According to PBE0-D3(BJ)//ωB97X-D3(BJ), dissociative electron capture by gaseous TiCl3Br to give TiCl3⁻ and atomic bromine (remark: not checked against measurements) has a thermodynamic energy threshold E_thr at 0 K of 1.11 eV.
At the RPBE level, Cl at the Σ7 (0001) twist grain boundary in hcp Ru (one solute atom per 1.33 nm²) (remark: only its sign in r2SCAN was checked against measurements) shows a ΔW_sep per solute atom (Rice-Wang), solute at the most stable site of either fracture surface, negative for embrittlement of -4.89 eV.
At the transition-state theory on ωB97M-V//PBE0-D3(BJ) level, the gas-phase reaction VO(OtBu)3 → VO(OH)(OtBu)2 + Me2C=CH2 (remark: not checked against measurements) shows a log10 k∞ (s⁻¹) at 200 °C of -10.0, a log10 k∞ (s⁻¹) at 300 °C of -5.7 and a log10 k∞ (s⁻¹) at 400 °C of -2.7.
According to rev-vdW-DF2, HCl(ads) on Al3Sc(111) with Al/Sc termination (remark: this method missed its lab check; some starts fell apart, so it may be short-lived) has a surface binding energy of the adsorbate, Eb (negative if bound) of -0.36 eV.
According to PBE0-D3(BJ)//ωB97X-D3(BJ), gaseous CrO2Br⁻ (triplet, anion of: bromodioxochromium) (remark: the singlet is spin-contaminated, so the true gap is probably about twice this) has a singlet–triplet splitting ΔEST (singlet minus triplet, no ZPE) of 0.36 eV.
At the HSE06 level, polar Pca2₁ Hf0.5Zr0.5O2 containing Y on 18.8% of cation sites together with compensating O-site vacancies on 4.69% of O sites (at zero stress, single quasirandom Hf13Zr13Y6O61 supercell without domain walls, tensor axes: 1 long axis, 3 along P (P = 0 in fluorite)) (remark: not checked against measurements; the polar phase is strongly distorted; a more distorted form of the stress-free polar phase is lower; functionals disagree widely) shows a 33 component of the piezoelectric strain tensor d of -0.8 pm/V and a d33,f with in-plane substrate clamping, along c of -1.34 pm/V.
According to transition-state theory on HSE06-D3(BJ)//r2SCAN+rVV10, MoF6 adsorbed on a full inhibitor layer of acetic acid (bound by AcOH + NH2* → C2H3O2* + NH3; 4.3 per nm²) on amorphous Si3N4 with 4.3 NH2 and 4.3 NH per nm² (1.16 nm² cell, gas at 10 Pa) (remark: not checked against measurements; its electronic state is in doubt; one patch of a glass that a learned potential made; the slab has a lower form; with estimated vibrations) has a log10 of the equilibrium fractional coverage by the intact molecule at 400 °C, ignoring reactions of -9.9.
According to a mean-field microkinetic model on RPBE//rev-vdW-DF2 (worse than guessing on published processes), thermal ALD of Mo on Mo(110) from MoBr4, then SiH4 (doses: 10 Pa for 2 s then 100 Pa for 10 s, with 5 s purges) (remark: this model missed its lab check; some by-products' volatility is assumed; self-limited growth) has a net Mo GPC at 100 °C of 12 atoms/nm², a net Mo GPC at 200 °C of 16 atoms/nm², a net Mo GPC at 300 °C of 19 atoms/nm² and a net Mo GPC at 400 °C of 18 atoms/nm².
According to HSE06-D3//r2SCAN+rVV10, SiH2(NEt2)2 adsorbed on amorphous SiO2 with 4.1 OH per nm² (non-dissociative adsorption, θ = 0.69 nm⁻²) (remark: the same calculation in r2SCAN+rVV10 missed its lab check; one small patch, and a learned potential made the glass; the surface is metastable, as it has a lower form) has an adsorption energy, negative when adsorption is favourable of -1.30 eV.
According to r2SCAN+rVV10, w-GaN with 2.08% As on the anion sublattice (σ = 0, Ga48N47As supercell) (remark: this method missed its lab check) has a basal-plane high-frequency permittivity ε∞,11, 3 ∥ c of 5.54 and an ε∞,∥ of 5.72.
According to PBEsol, WRh3 [P63/mmc] (remark: not checked against measurements) has a squared Drude plasma frequency (ħω_p)² along a of 19.3 eV² and a (ħω_p,c)² of 23.8 eV².
At the HSE06 level, wurtzite AlN doped with 33.3% La on the cation sites (stress-free, Al32La16N48 SQS supercell, one configuration, monodomain) (remark: not checked against measurements) shows an elastic stiffness constant C11 of 201 GPa, an elastic stiffness constant C12 of 109 GPa, an elastic stiffness constant C13 of 101 GPa, an elastic stiffness constant C33 of 235 GPa and an elastic stiffness constant C44 of 45 GPa.
At the DD-r2SCAN level, O incorporated on the P sublattice next to O incorporated on the P sublattice (O_P–O_P) in zinc-blende InP [F-43m, cubic] (ground-state structure at each charge state q) shows a (2+/0) level relative to the valence band maximum of 0.63 eV, a pressure coefficient of the (+2/0) transition level relative to the valence band maximum of -45 meV/GPa and a shift per unit pressure of the (+2/0) trap depth measured from the conduction band edge, EC − ET of 132 meV/GPa.
At the CCSD(T)//ωB97X-D3(BJ) level, the gas-phase DEA channel BCl(NH2)2 + e⁻ → BCl(NH2) + NH2⁻ (remark: not checked against measurements) shows a thermodynamic energy threshold E_thr at 0 K of 4.75 eV.
At the ωB97M-V//ωB97X-D3(BJ) level, gaseous SiF2(NEtMe) (name: (ethylmethylamido)difluorosilicon) shows an energy change of the cation on relaxation from the neutral geometry of -1.22 eV and an anion energy change on optimisation from the neutral molecule's geometry of -0.85 eV.
At the r2SCAN+rVV10 level, a gold film strained to the in-plane lattice constant of bare, tungsten-terminated WC(0001) (2-monolayer film) shows a vacuum level relative to the Fermi level of 4.93 eV, a min. distance, first deposited layer to substrate tungsten atoms of 2.79 Å, a net atomic charge from Bader analysis, per first-layer atom of -0.32 e, an abs(ms) per atom in the topmost layer, Hirshfeld partitioning of 0.00 μB and a top-layer εd relative to EF of -3.89 eV.
At the r2SCAN level, Ti incorporated on the Hf sublattice (Ti_Hf) in m-HfO2 (total spin moment of 0 μB in the 0 charge state and 1 μB in the -1 charge state) (remark: from an extrapolated curve; such barriers missed their lab check, and real ones can be far lower) shows a classical activation energy for electron capture at charge 0, from the CC diagram of 0.04 eV.
According to B2GP-PLYP-D3(BJ)//ωB97X-D3(BJ), the gas-phase dissociative electron attachment e⁻ + AsH2Me → AsH2⁻ + CH3 (remark: not checked against measurements) has a thermodynamic energy threshold E_thr at 0 K of 1.45 eV.
According to r2SCAN, H interstitial in amorphous In-Ga-Zn-O (In:Ga:Zn = 2:1:2) (-1 charge state, H–In bond lengths 1.81 Å and 2.00 Å, shortest H···O distance 2.43 Å) (remark: a learned potential made the glass; this method's wavenumbers just missed their lab check) has a wavenumber of the stiffest harmonic H mode of 1515 cm-1 and a Bader charge on H of -0.43 e.
According to r2SCAN, an O atom (bonded to 1 In and 3 Zn; 2.56 Å from the defect) at an O vacancy holding two H (charge 0; as two H on metals; the missing O was bonded to 2 In and 2 Zn; nearest metals Zn at 1.9 Å, Zn at 2.3 Å, In at 2.4 Å, In at 2.6 Å and Zn at 2.7 Å) in amorphous In-Zn oxide (In:Zn = 1:3) (remark: not checked against measurements; a learned potential made the glass; includes a lasting rearrangement of the glass; with the core hole its sign may differ) has an initial-state oxygen 1s core-electron binding energy minus its mean value in the film without defects of -0.12 eV and an initial-state O 1s core-level binding energy shift relative to the same atom in the defect-free structure of 0.02 eV.
According to PBE0-D3(BJ), the gas-phase reaction GaH2(OMe) → GaH(OMe) + H (remark: not checked against measurements) has a DH_298 (bond dissociation enthalpy) of 318.5 kJ/mol and a ΔS of reaction at T = 298 K and p = 1 bar of 119 J/(mol K).
At the scalar-relativistic ωB97M-V level, the Pt–Hg pair (neutral atoms, isolated) (lowest-energy state found, with respect to the isolated atoms) (remark: not checked against measurements) shows a V(r = 0.45 Å) of 8152.0 eV, a V(r = 0.5 Å) of 5651.3 eV, a V(r = 0.6 Å) of 2935.6 eV, a V(r = 0.7 Å) of 1643.4 eV, a V(r = 0.8 Å) of 959.9 eV and a V(r = 0.9 Å) of 579.9 eV.
According to PBEsol, wurtzite Zn0.67Mg0.33O doped with 8.33% Sr on the cation sites (fully relaxed Zn28Mg16Sr4O48 supercell, one special quasi-random structure) (remark: not checked against measurements) has a static dielectric tensor component ε11 = ε22 at constant strain (3 ∥ c) of 8.27 and a static dielectric constant along c at fixed strain of 9.58.
According to HSE06, wurtzite Al0.75Sc0.25N alloyed with Ca and Zr at 8.33% and 8.33% of the cation sites, respectively (fully relaxed Al28Sc12Zr4Ca4N48 supercell, one special quasi-random structure) has a c-axis longitudinal acoustic velocity with piezoelectric stiffening of 8.25 km/s.
According to ωB97M-V//ωB97X-D3(BJ), the reaction Rh(SiH3)(CO)3(g) + e⁻ → Rh(CO)3⁻(g) + SiH3⁺(g) + e⁻ (remark: not checked against measurements) has a thermodynamic energy threshold E_thr at 0 K of 8.73 eV.
According to B2GP-PLYP-D3(BJ)//ωB97X-D3(BJ), the gas-phase dissociative ionization e⁻ + PtBr(CO) → PtBr⁺ + CO + 2 e⁻ (remark: not checked against measurements) has a thermodynamic energy threshold E_thr at 0 K of 12.00 eV.
At the optB88-vdW//rev-vdW-DF2 level, the elementary step SiH2Br2* + * → SiH2Br* + Br* on tetragonal MoSi2(112) with Si termination (remark: the same calculation in rev-vdW-DF2 missed its lab check) shows an activation energy from the adsorbed reactant of 0.30 eV and an Ea,app (from the gas-phase reactant) of -0.25 eV.
According to PBEsol on rescaled r2SCAN geometries, the bound F–vacancy pair, with the vacancy on the Si site, in Mo3Si [Pm-3n, cubic] (remark: not checked against measurements) has a log10 of the vacancy-to-host-atom ratio at which half of the fluorine is trapped at 100 °C of -44.2, a log10 of the vacancy-to-host-atom ratio at which half of the fluorine is trapped at 400 °C of -24.9 and a log10 of the vacancy-to-host-atom ratio at which half of the fluorine is trapped at 800 °C of -15.9.
At the r2SCAN+rVV10 level, the reaction Ru(tmm)(CO)3 → Ru(tmm)(CO)2* + CO (Ru(tmm)(CO)3 = tricarbonyl(trimethylenemethane)ruthenium) at a full inhibitor layer of aniline (bound by aniline + OH* → C6H6N* + H2O; 2.7 per nm²), less one molecule per cell, on OH-terminated amorphous TiO2 (4.1 OH nm⁻²) (simulation cell cross-section 1.46 nm²) (remark: an unconfirmed saddle; one patch of a glass that a learned potential made) shows an interatomic distance between the reacting ruthenium and oxygen atoms at the transition state of 2.61 Å and an interatomic distance between the reacting ruthenium and carbon atoms at the transition state of 2.64 Å.
According to HSE06 on r2SCAN geometries, an O atom (bonded to 3 Ga; 3.22 Å from the defect) at interstitial H (charge -1; as a hydroxyl; nearest metals In at 2.6 Å, Zn at 2.6 Å, Ga at 3.0 Å, Ga at 3.0 Å and Ga at 3.1 Å) in low-density non-crystalline InGaZnO4 (mass density 5.24 g/cm³) (remark: such values missed their lab check; a learned potential made the glass; metals trap two of the electrons, and in HSE06 such forms are almost never as stable as charge +1; the sign means little, as η is near 1) has a C_Q (e²qQ/h) of ¹⁷O of 3.84 MHz.
At the optB88-vdW//rev-vdW-DF2 level, the reaction AlHBr* → AlBr* + H* on W(110) (remark: this method puts whole depositions too far uphill) shows a ΔE_rxn (species adsorbed separately) of -0.14 eV.
At the PBEsol on HSE06 geometries level, N incorporated on the O sublattice next to N incorporated on the O sublattice (N_O–N_O) in beta-Ga2O3 [C2/m, monoclinic] (charge +1, spin 1/2, on the O site with 3 Ga at a mean 1.87 Å and the O site with 3 Ga at a mean 1.87 Å, about C2h symmetry, nucleus: Ga with 3 O at 1.82 to 1.87 Å and 1 N at 1.97 Å, 1.97 Å from the atom with the most spin, mean of 4 alike) (remark: this charge is never the stable one; the isotropic part lacks core polarization) shows a ⁶⁹Ga isotropic hyperfine coupling of -2.08 MHz and a b(⁶⁹Ga) (axial hf term, A∥ = a + 2b) of 5.85 MHz.